{"compound": "ZrTi3Si3Ge", "space_group": "Pm, monoclinic", "method": "DFT (LDA)", "remark": "doubtful: it includes the strain energy of another functional's geometry", "ΔEf [eV/atom]": -0.82}